Within RPBE at r2SCAN's lattice, a pair made of a substitutional N impurity at the O site and a substitutional Ta impurity at the Zr site in m-zirconium dioxide (q = -1, 4-coordinate O site, point group C1) is found to have a nitrogen–tantalum bond distance in the defect center of 2.063 angstrom.